With PBE, we obtain for ReGaSi in P4/nmm a ρ of 11.28 g/cm3, an E_hull (compound itself excluded from the hull) of -32 meV per atom and an E_coh of 5.30 eV per atom. With PBEsol with ACBN0's U's, we obtain for rhombohedral AgCuCl₂ in R3m a mean Hubbard parameter U for the p states of the most electronegative anion (ACBN0) of 2.8 eV. Calculations on monoclinic NaHfVSe₄ in Cm with r²SCAN+rVV10 yield a volume per atom of 24 Å^3/atom. Calculations on orthorhombic CsRb₂P in Cmcm with r²SCAN+rVV10 yield a net spin moment of 0.0 μ_B/atom.